Computed values

Task: estimate the a dielectric-dependent hybrid + spin-orbit coupling result for β-Ga2O3/β-Ga1.25Al0.75O3, coherently strained to (001)-oriented β-Ga1.25Al0.75O3 (remark: this method failed a lab check: barrier for holes).
Answer: hole barrier from the first layer into the second 0.039 eV

Q: What does r²SCAN+rVV10 give for P4/nmm LaOBr(001) on Fm-3m Pt(100) (remark: this method missed its lab check)?
A: The electronic permittivity of the film along the normal is 4.26.

Task: estimate the r²SCAN+rVV10 result for hexagonal Pt2B(0001)/SnSe(010) [Cmcm] (remark: this method failed a lab check: work of separation).
Answer: work of separation 1.55 J/m²

Q: What does r2SCAN meta-GGA give for Zr2Pd on ZnO(000-1)?
A: The interface energy is -4.38 J/m².

Q: What does r²SCAN+rVV10 with HSE06 band edges give for a film of tetragonal Ta2Ni(101) on tetragonal CuGaS2(101) (remark: this method failed a lab check: a barrier's change between two metals on one substrate)?
A: The electron barrier is 0.87 eV and the hole barrier is 1.31 eV.

Q: What does r²SCAN+rVV10 give for fcc Al(100)/orthorhombic Li2PdO2(011)?
A: The shortest distance across is 1.80 Å and the interface dipole is 1.51 eV.

Task: estimate the r²SCAN+rVV10 result for tetragonal TiAlN2(001) [rock salt (100)]/monoclinic Y2SiO5(10-1).
Answer: shortest distance across 1.94 Å and interface dipole -0.89 eV

Task: estimate the r²SCAN+rVV10 with HSE06 band edges result for the kesterite Cu2ZnGeTe4(001)/tetragonal Ba2SnO4(001) heterointerface.
Answer: valence offset (film less substrate) 2.38 eV and conduction offset (film less substrate) -1.65 eV

Task: estimate the r²SCAN+rVV10 result for Rh(111) deposited on Zr-terminated SrZrO3(101).
Answer: spacing 2.12 Å

Task: estimate the r2SCAN meta-GGA result for GaN(10-10) covered by Ni2B.
Answer: interface energy 1.80 J/m²

Q: What does r²SCAN+rVV10 give for Im-3m Na(110) on Pnma BaCO3(100)?
A: The shortest distance across is 2.32 Å and the interface dipole is 1.08 eV.

Task: estimate the r²SCAN+rVV10 result for Co(0001) deposited on KCl(001) (remark: this method failed a lab check: a work of adhesion's change between two substrates).
Answer: work of separation 0.41 J/m², work of adhesion (at most twice the metal's surface energy) 0.41 J/m² and contact angle 147 degrees